DFT results

BiGaO₃ (Cm); r2SCAN-L; computed E_gap 2.37 eV
YPd₅Te (P4/mmm); r2SCAN+SOC; computed E_gap 0.00 eV